amorphous gallium zinc oxide (Ga:Zn = 5:1 in atomic ratio) with interstitial oxygen, charge -2, as an oxide ion, with O bonded to Ga at 1.91 Å, Ga at 1.98 Å, Ga at 2.04 Å, Ga at 2.12 Å by r2SCAN meta-GGA (remark: a learned potential made the glass) => highest harmonic wavenumber of the defect's atoms, with the host held 607 cm-1, Bader charge of that O -1.35 e
bimolecular oxidative-addition reaction between Ru(PF$_{3}$)$_{4}$(g) and H$_{2}$(g) producing RuH$_{2}$(PF$_{3}$)$_{4}$(g) by r2SCAN-D4//ωB97X-D3(BJ) (remark: the same calculation in ωB97M-V missed its lab check on transition metals' reaction enthalpies) => reaction enthalpy at 298 K -164.3 kJ/mol
As$_{2}$Se$_{3}$ (amorphous), reaction As-Se + NH3 → As-NH2 + H-Se of one molecule with one As-Se bond, attack on As bonded to 3 Se, cleaving one typical 2.5 Å bond to Se that bridges 2 As at 88° by rev-vdW-DF2 on r2SCAN+rVV10 geometries (remark: not checked against measurements; a learned potential made the glass) => energy of the molecule beside the bond before it reacts (relative to the free gas and the empty glass) 0.05 eV
monoclinic ZrO2 (space group P21/c), interstitial C, net spin 0 μB at charge +2 and 1 μB at charge +1 by r2SCAN meta-GGA (remark: one charge is never the lowest (negative U); such energies were too low in their lab check) => vertical emission energy if radiative (electron capture at charge +2) 0.21 eV, vertical photoionization energy (electron release from charge +1) 2.83 eV
the reaction Ir(hfac)(CO)2* → Ir(CO)2* + hfac* on Ir(211) precovered with 7.7 O per nm², 1.82 nm² cell, hfac: hexafluoroacetylacetonate by rev-vdW-DF2 => Ir-O distance in the transition state (breaking bond) 2.59 Å, magnitude of the transition state's imaginary frequency (rigid slab) 61 cm-1, net Bader charge on the adsorbate in the transition state 0.00 e, zero-point correction to the forward barrier -0.06 eV
an extra O atom in amorphous Ti47N33O20, in one cell, at the most stable site, with nearby atoms Ti 1.94, Ti 1.99, Ti 2.12 Å away by r2SCAN meta-GGA (remark: a most stable site has a host atom moved to another place, and a lower one may have been missed; a learned potential made the glass) => Bader charge of O -1.30 e, rough partial volume of O -1.1 Å³, change in the cell's magnetic moment on adding O -0.31 μB, largest displacement of a host atom (one of N) 2.14 Å
4H-SiC (space group P63mc), S on C's site next to interstitial C, on the hexagonal site of C, net spin 0 μB at charge 0 and 1 μB at charge -1 by r2SCAN meta-GGA (remark: it has rearranged away from the named sites; such energies were too low in their lab check) => vertical photoionization energy (electron release from charge -1) 0.57 eV, vertical emission energy if radiative (hole capture at charge -1) 2.04 eV
hydroxylated monoclinic-phase HfO$_{2}$ (-111), OH site density 2.3 per nm² terminal plus 2.3 per nm² bridging, reaction O-Si(OEt)3* + H2O → O-Si(OH)(OEt)2* + EtOH (co-reactant's ligand exchange; following O-H* + Si(OEt)4 → O-Si(OEt)3* + EtOH; the grafted Si is bonded to two O of the surface), surface supercell of 1.31 nm² by transition-state theory on HSE06-D3(BJ)//r2SCAN+rVV10 (remark: r2SCAN+rVV10 missed its lab check on barriers; a higher saddle may lie on the way; the barrier may be largely the molecule's release from another site) => log10 of the rate of crossing the barrier in s⁻¹ (from the gas at 1 Torr, per free site, 300 °C) -2.8, log10 of the rate of crossing the barrier in s⁻¹ (from the gas at 1 Torr, per free site, 400 °C) -2.1, log10 of the rate constant of crossing the barrier in s⁻¹ (from the adsorbed state, 100 °C) -10.3, log10 of the rate constant of crossing the barrier in s⁻¹ (from the adsorbed state, 200 °C) -5.4, log10 of the rate constant of crossing the barrier in s⁻¹ (from the adsorbed state, 300 °C) -2.2, log10 of the rate constant of crossing the barrier in s⁻¹ (from the adsorbed state, 400 °C) 0.0